DFT results

crystal, symmetry, case, functional, remark, surface energy [J m⁻²]
(0001)-oriented TiSi15C16 surface, "P3m1, trigonal", -, r²SCAN, may be polar, 3.8
(102)-oriented Zr5Zn4 surface, "I4/mmm, tetragonal", -, r²SCAN, -, 2.0
(0001)-oriented K3BaCoHf4O12 surface, "P3m1, trigonal", -, r2SCAN+rVV10, may be polar, 1.0
(2-1-13)-oriented LaB3O6 surface, "R3, rhombohedral", -, r²SCAN, -, 1.2
(311)-oriented ordered Mg0.5Cd0.5As2 surface, "F222, orthorhombic", -, r2SCAN+rVV10, may be polar, 0.7
MoI3, Pmmn, (031) surface, r2SCAN+rVV10, -, 0.1
Ba3Sb, C2/m, (100) surface, r2SCAN+rVV10, -, 0.4
(101)-oriented TiRu4BeSi2 surface, "I41/amd, tetragonal", -, r²SCAN, -, 2.8
(10-14)-oriented Zn4Ga5Al3O16 surface, "R3m, rhombohedral", -, r²SCAN, -, 1.4
(011)-oriented BaAg8 surface, "Imm2, orthorhombic", -, PBEsol, -, 0.8
(001)-oriented BeIn6As4Se4 surface, "P-42m, tetragonal", -, r2SCAN+rVV10, -, 0.5
(10-11)-oriented Tc2Os3C surface, "P-3m1, trigonal", -, r²SCAN, -, 3.6
(10-11)-oriented Dy6BiO12 surface, "R-3, rhombohedral", -, r²SCAN, may be polar, 1.2
(2-1-13)-oriented HfGeI6 surface, "R3, rhombohedral", -, r²SCAN, -, 0.1
(001)-oriented Sr3Ag8TiNb3O13 surface, "P4/n, tetragonal", -, r2SCAN+rVV10, -, 0.6
(001)-oriented MgAuSb surface, "I-4c2, tetragonal", -, r2SCAN+rVV10, -, 0.6